Calculated properties

According to CHGNet 0.3.0 (machine-learned potential), Pt in R$\bar{3}$m, No. 166 has an elastic Debye temperature of 148.3 K. Experiment gives Pt (Fm-3m) a Debye temperature of 240 K (low-temperature value).
At the PBEsol level, In$_2$Ca$_2$SrAs$_4$ in P$\bar{1}$, No. 2 (atomic ordering with P$\bar{1}$ symmetry) (remark: doubtful: the gap is so narrow that the bands may be inverted) shows an electron effective mass of 0.31 electron masses.